CH₃Cl* → CH₃* + Cl* on Rh(111) by RPBE//rev-vdW-DF2 => activation energy from the adsorbed reactant 1.02 eV, saddle-point energy with respect to the gaseous reactant 1.09 eV
AlH₂Br* → AlHBr* + H* on Mo(110) by RPBE//rev-vdW-DF2 (remark: the top lies below the separated reactants or products) => activation energy from the adsorbed reactant 0.03 eV, saddle-point energy with respect to the gaseous reactant -2.56 eV
reaction RuCp2* → Ru(cyclo[CCHCHCHCH])(Cp)* + H* on Ru(10-11) by r2SCAN+rVV10//rev-vdW-DF2 (remark: the same calculation in rev-vdW-DF2 missed its lab check) => activation energy from the adsorbed reactant 0.38 eV, saddle-point energy with respect to the gaseous reactant -1.28 eV
decomposition of adsorbed COH to adsorbed OH and adsorbed atomic carbon on Al-terminated Al₃Ti(110) by RPBE//rev-vdW-DF2 => activation energy from the adsorbed reactant 0.50 eV
reaction CH₂CH(a) → C₂H₂(a) + H(a) on PtSi(011), Si termination, b < a < c axis convention by RPBE//rev-vdW-DF2 => activation energy from the adsorbed reactant 1.65 eV
CH₂OH* dissociation to HCHO* + H* on the RhAl(110) surface exposing both Al and Rh by r2SCAN+rVV10//rev-vdW-DF2 (remark: the same calculation in rev-vdW-DF2 missed its lab check) => activation energy from the adsorbed reactant 0.53 eV
reaction IrO(EtCp)* → IrO* + (EtCp)* on Ir(111) by rev-vdW-DF2 (remark: this method missed its lab check; a much lower path may exist; DFT didn't follow the whole path) => activation energy from the adsorbed reactant 1.10 eV
H₂(a) → 2 H(a), HfN(100), Hf/N termination by optB88-vdW//rev-vdW-DF2 (remark: the same calculation in rev-vdW-DF2 missed its lab check; the program warned about an electronic state) => activation energy from the adsorbed reactant 0.55 eV, saddle-point energy with respect to the gaseous reactant 0.39 eV
the reaction Al(C2H5)3* → Al(C2H5)2* + C2H5* on Al-terminated γ-TiAl(110) by optB88-vdW//rev-vdW-DF2 (remark: the same calculation in rev-vdW-DF2 missed its lab check; it probably has a faster way to split; a reactant or product has no intact minimum) => activation energy from the adsorbed reactant 0.03 eV, saddle-point energy with respect to the gaseous reactant -1.11 eV
Al(CH₃)Br₂* dissociation to Al(CH₃)Br* + Br* on the Al₃Sc(111) surface exposing both Al and Sc by optB88-vdW//rev-vdW-DF2 (remark: the same calculation in rev-vdW-DF2 missed its lab check) => activation energy from the adsorbed reactant 0.07 eV, saddle-point energy with respect to the gaseous reactant -1.87 eV
elementary step Ta(NH)F₃* → Ta(NH)F₂* + F* on the N-terminated (10-11) surface of ε-phase TaN by optB88-vdW//rev-vdW-DF2 (remark: the same calculation in rev-vdW-DF2 missed its lab check; an earlier saddle may be higher) => activation energy from the adsorbed reactant 0.40 eV
surface decomposition of SiFI₂* to SiI₂* + F* on the Si termination of TiSi₂(111) in the C54 phase by RPBE//rev-vdW-DF2 => activation energy from the adsorbed reactant 0.51 eV
CH₃C(CH₃)N(a) → CH₃CN(a) + CH₃(a), TiN(100), N/Ti termination by r2SCAN+rVV10//rev-vdW-DF2 (remark: the same calculation in rev-vdW-DF2 missed its lab check) => activation energy from the adsorbed reactant 1.44 eV
dissociation of adsorbed CH₃CN into CH₂CN* and H* on Si-terminated CoSi₂(111) by r2SCAN+rVV10//rev-vdW-DF2 (remark: the same calculation in rev-vdW-DF2 missed its lab check) => activation energy from the adsorbed reactant 1.55 eV, saddle-point energy with respect to the gaseous reactant 0.04 eV
HN(CH₃)₂* → CH₃NHCH₂* + H* on Cu(111) by RPBE//rev-vdW-DF2 => activation energy from the adsorbed reactant 1.27 eV, saddle-point energy with respect to the gaseous reactant 1.21 eV
the reaction HCO* → CH* + O* on Si-terminated hexagonal MoSi2(10-11) by optB88-vdW//rev-vdW-DF2 (remark: the same calculation in rev-vdW-DF2 missed its lab check) => activation energy from the adsorbed reactant 0.42 eV